Q: What does TASK on r2SCAN geometries give for InGaZnO4 (R3m) with Ce on 6.25% of the Ga sites (7.7×10²⁰ cm⁻³) (crystal with Ga and Zn in separate layers, periodic array of neutral dopants, at the undoped r2SCAN lattice, no spin-orbit coupling) (remark: not checked against measurements; its carriers are neither clearly free nor bound)?
A: The mean energy of the second-lowest majority-spin Ce f level in the conduction band (above the valence band edge) is 3.79 eV, the bottom of the second-lowest majority-spin Ce f level in the conduction band (above the valence band edge) is 3.23 eV, the top of the second-lowest majority-spin Ce f level in the conduction band (above the valence band edge) is 4.07 eV, the filling of the second-lowest majority-spin Ce f level in the conduction band is 0.0 % and the share on Ce of the second-lowest majority-spin Ce f level in the conduction band is 93 %.

Q: What does r2SCAN give for Zn₂SnO₄ (P₄₁₂₂) doped to 1.5×10²¹ cm⁻³ with Ce on the Zn sublattice (6.25% of sites) (periodic supercell, dopant charge state q = 0, site next to 4 O, undoped r2SCAN cell parameters, site point group 2, SOC not included) (remark: not checked against measurements)?
A: The mean energy of the second-lowest majority-spin Ce f level in the conduction band (above the valence band edge) is 4.21 eV, the bottom of the second-lowest majority-spin Ce f level in the conduction band (above the valence band edge) is 3.90 eV, the top of the second-lowest majority-spin Ce f level in the conduction band (above the valence band edge) is 4.31 eV, the filling of the second-lowest majority-spin Ce f level in the conduction band is 0.0 % and the share on Ce of the second-lowest majority-spin Ce f level in the conduction band is 91 %.